HSE06 predicts that AcBrMoO4 (space group C2/m, #12) has a calculated min. direct gap of 3.63 eV, a bandgap calculated with spin–orbit coupling (SOC) of 3.34 eV and a calculated lowest direct bandgap including spin-orbit interaction of 3.59 eV.
HSE06 gives C5H6FN3O3 (space group P21/m, #11) a calculated min. direct gap of 4.56 eV and a bandgap calculated with spin–orbit coupling (SOC) of 4.42 eV.
HSE06 predicts that AgBa2LiO4 (space group P4/mmm, #123) has a calculated min. direct gap of 2.16 eV and a bandgap calculated with spin–orbit coupling (SOC) of 2.17 eV.
HSE06 gives C28H16Cd2N4O8 (space group P-1, #2) a calculated min. direct gap of 3.53 eV and a bandgap calculated with spin–orbit coupling (SOC) of 3.48 eV.
HSE06 predicts that Cs2O3Sn2 (space group Pnma, #62) has a calculated min. direct gap of 3.45 eV, a bandgap calculated with spin–orbit coupling (SOC) of 3.41 eV and a calculated lowest direct bandgap including spin-orbit interaction of 3.45 eV.
GW (G0W0 from r²SCAN) gives Li3Sc(BO3)2 (space group P21/c) a calculated min. direct gap of 8.45 eV, a quasiparticle residue at the top of the valence band of 0.79 and a Z factor at the conduction band edge of 0.80.
HSE06 gives CaCl6SnTl2 (space group R3, #146) a calculated min. direct gap of 4.01 eV, a bandgap calculated with spin–orbit coupling (SOC) of 3.86 eV and a calculated lowest direct bandgap including spin-orbit interaction of 3.86 eV.
HSE06 predicts that AgKO8Re2 (space group C2/m, #12) has a calculated min. direct gap of 4.16 eV, a bandgap calculated with spin–orbit coupling (SOC) of 4.08 eV and a calculated lowest direct bandgap including spin-orbit interaction of 4.10 eV.
HSE06 predicts that FeKP2S7 (space group C2, #5) has a calculated min. direct gap of 2.20 eV.
HSE06 gives Cl4I2TeTl2 (space group I4/m, #87) a calculated min. direct gap of 2.79 eV, a bandgap calculated with spin–orbit coupling (SOC) of 2.26 eV and a calculated lowest direct bandgap including spin-orbit interaction of 2.59 eV.
HSE06 gives ZnC4O4·2H2O (space group C2/c) a calculated min. direct gap of 5.53 eV and a bandgap calculated with spin–orbit coupling (SOC) of 5.47 eV.
r²SCAN+rVV10 gives RbBiBr4 (space group C2/c) a calculated min. direct gap of 3.62 eV and a bandgap calculated with spin–orbit coupling (SOC) of 2.53 eV.